Calculated properties

[r2SCAN] N3 Na1 Th2 (No. 194): energy of formation = -1.43 eV per atom
[r2SCAN] Mn1 Zn1 Zr2 (No. 225): density = 6.68 g/cm³, energy above competing phases = 135 meV/atom, cohesive energy = 4.10 eV/atom, states at Fermi level = 1.05 per eV per atom
[r2SCAN] Cu4 Dy2 Mg2 S9 Sr2 (No. 12): volume = 19.8 Å³ per atom
[r2SCAN+rVV10] Al1 Na1 P2 Sn1 (No. 160): shear modulus = 26 GPa, Young's modulus = 66 GPa